r²SCAN gives the 193Ir Mössbauer spectrum of Ir2PdY3 (space group No. 123) a quadrupole splitting (Ir) of 0.52 mm/s, a field gradient Vzz (Ir) of 3.36 ×10²¹ V/m² and a field gradient's asymmetry (Ir) of 0.00.